Simulation summary

PET-OMat-S (machine-learned potential) run on In5BN6 (space group Cm), In_i (q = 0) defect, 36-atom cell, from the pure elements finished: defect formation energy = 3.54 eV
LDA run on ThSc3 (space group Pm-3m) (remark: doubtful) finished: density of states within about 0.4 eV of the Fermi level = 1.407 states/eV per atom, energy of mixing from Th and Sc in the Fm-3m structure = -3.304 meV/atom
rev-vdW-DF2 run on graphite (carbon) (space group P63/mmc), C_i (q = 0) defect, 48-atom cell finished: largest shift of a host atom = 0.763 Å
SCAN run on Mo3SnS8 (space group P-6m2) finished: density of states within about 0.4 eV of the Fermi level = 0.057 states/eV per atom